Crystal & Symmetry & Theory & Result \\
\hline
CdFe2O4 spinel ferrite & - & r2SCAN+U & gap slope with pressure -2.7 meV/GPa; calculated gap slope with log volume 0.46 eV; calculated least direct gap slope with log volume -0.05 eV; log moment slope with log volume 0.08; hydrostatic bulk modulus 170 GPa \\
Ag2CdS3SeSi & Cm, no. 8 & r2SCAN & gap slope with pressure 51.6 meV/GPa; calculated gap slope with log volume -3.03 eV; calculated least direct gap slope with log volume -2.92 eV; hydrostatic bulk modulus 58.9 GPa \\